Computed values

Pd2AuCuSn4 (P-3m1, No. 164)
functional: AM05
formation energy: -0.36 eV per atom

Pb3Hg3SeTe5 (Cm, No. 8)
functional: PBEsol
formation energy: -0.16 eV per atom